Calculated properties

According to PBE, the (11-20) face of ordered Si0.5Ge0.5 (P3m1) (4.0 Å film, hydrogen-capped) has a surface energy relative to the bulk and H2 molecules of 0.207 J/m².